DFT results

DFT-r2SCAN run on MgZn₂As₂O₈ (No. 14) finished: average volume per atom = 13.2 Å³ per atom
DFT-HSE06 run on GdTiO3 (Pnma) finished: maximum phonon frequency ω_max at Γ (HSE06, no NAC) = 675 1/cm, absolute Raman efficiency of the dominant line above 50 cm⁻¹ at the HSE06 level = 415.0 10⁻⁹ per cm and steradian, total Raman scattering efficiency above 50 cm⁻¹ (HSE06, LO modes excluded) = 1676.0 10⁻⁹ per cm and steradian, integrated intensity of the strongest Raman mode normalized to the total spectral area, calculated with HSE06 = 25 %, position of the strongest Raman peak (HSE06) = 636 1/cm
Boltzmann equation in r²SCAN run on Cd₇MgO₈ (No. 156) finished: anisotropy factor κ_lat(max)/κ_lat(min) at T = 300 K from the BTE with the r2SCAN meta-GGA = 1.37, lattice contribution to the thermal conductivity along the least conducting axis at 300 K, calculated by solving the BTE with the r²SCAN functional = 5.65 W m⁻¹ K⁻¹, mean relative phonon linewidth at 300 K (BTE, r2SCAN) = 1.52 %, lattice thermal conductivity (κ_xx + κ_yy + κ_zz)/3 at 300 K (r2SCAN, BTE) = 6.35 W m⁻¹ K⁻¹, direction-averaged κ_L (r2SCAN, 300 K, 50 nm grains) = 3.6 W m⁻¹ K⁻¹
DFT-r2SCAN run on Zr₆C₂N (No. 136), (100) slab finished: γ_surf = 2.19 J/m2
Boltzmann equation in r²SCAN+U run on TaMnO₄ (No. 2) finished: wave-like tunneling fraction of the lattice thermal conductivity at 300 K from the Boltzmann transport equation with r2SCAN+U = 4.29 %, average frequency-normalised phonon broadening at 300 K from r2SCAN+U Boltzmann transport calculations = 1.57 %
DFT-r2SCAN run on TaGaSr₂O₆ (No. 124) finished: enthalpy of formation = -3.02 eV per atom
DFT-r2SCAN run on BaPd3Au2 (P6/mmm) finished: average volume per atom = 20.5 Å³ per atom
DFT-r2SCAN run on AlKTe₂ (No. 140) finished: LTC in the direction of easiest heat flow at 300 K from the phonon Boltzmann equation at the r2SCAN level = 3.90 W m⁻¹ K⁻¹